Computed values

Q: What does B3LYP give for D022 Al3V?
A: The magnetic moment per atom is 0.00 μ_B/atom.

Q: What does vdW-DF3-opt2 give for C14 Laves phase Cr2Ti?
A: The magnetic moment per atom is 0.00 μ_B/atom.

Task: estimate the SCAN result for GeMnP2 (I-42d, no. 122) (remark: in its own antiferromagnetic order).
Answer: magnetic moment per atom 0.00 μ_B/atom

When CuFe2O4 (inverse spinel) is measured, the saturation moment per atom is 0.186 μB (0 K).
Q: What does LDA give for inverse spinel CuFe2O4 (Imma, no. 74)?
A: The magnetic moment per atom is 0.32 μ_B/atom.